First-principles data

Formula & Symmetry & Method & N(E) within ~0.2 eV of E$_F$ [states/eV per atom] \\
\hline
Sc$_4$InGaC$_2$ & P-6m2, No. 187 & r2SCAN-L & 0.505 \\